DFT results

We ran LDA (VWN) on In3N2 in R-3m and found that its density of states within about 0.2 eV of the Fermi energy is 0.142 states/eV per atom.

When Mg2Pt3Zn3 in Amm2 is calculated with DFT (PBEsol), the density of states within about 0.2 eV of the Fermi energy is 0.238 states/eV per atom, the G_H is 61.12 GPa, the Young's modulus (Voigt–Reuss–Hill average) is 160.5 GPa, the Poisson's ratio ν_H in the Hill approximation is 0.313, the polycrystalline P-wave velocity is 4.441 km s⁻¹ and the isotropic aggregate V_S is 2.319 km s⁻¹.

When VNi2Ga in Fm-3m is calculated with DFT (PBEsol), the density of states within about 0.2 eV of the Fermi energy is 0.902 states/eV per atom, the Fermi velocity averaged over the Fermi surface is 2.267 10⁵ m/s, the G_H is 41.35 GPa, the Young's modulus (Voigt–Reuss–Hill average) is 116.3 GPa, the C11 is 211.6 GPa and the C12 is 203.3 GPa.

We ran hybrid DFT (HSE06) on CuO in P42/mmc and found that its density of states within about 0.2 eV of the Fermi energy is 0.374 states/eV per atom and its Fermi velocity averaged over the Fermi surface is 4.020 10⁵ m/s.